Simulation summary

Compound; System; Method; Remark; ⁷¹Ga quadrupolar coupling constant C_Q [MHz]
amorphous InGaZnO4 with a low mass density of 5.24 g cm⁻³; "Ga atom (bonded to 4 O; 3.80 Å from the defect) at an O vacancy holding one H (charge +1; as H on metal; the missing O was bonded to 1 In, 1 Ga and 1 Zn; nearest metals In at 2.1 Å, Zn at 2.4 Å, Ga at 3.3 Å, In at 3.5 Å and Zn at 3.7 Å)"; HSE06 on r2SCAN geometries; "such values missed their lab check; a learned potential made the glass; includes a lasting rearrangement of the glass; the sign means little, as η is near 1"; -13.6